Calculated properties

Crystal & Case & Method & Remark & net Si GPC at 300 °C [atoms/nm²] & net Ti GPC at 300 °C [atoms/nm²] \\
\hline
thermal ALD of TiSi2 on Si/Ti-terminated C54-TiSi2(131) (axes a < b < c) from TiF4, then SiH4, then H2 & doses: 10 Pa for 2 s then 100 Pa for 10 s then 100 Pa for 10 s, with 5 s purges & a mean-field microkinetic model on rev-vdW-DF2 (worse than guessing on published processes) & this model missed its lab check; some by-products' volatility is assumed; saturation is unsure, as dense layers rebuild the surface; no growth of TiSi2; that may be false, as this functional puts deposition too far uphill; the outcome rests on a by-product's vapour pressure, which is very unsure & 0.00 & 0.00 \\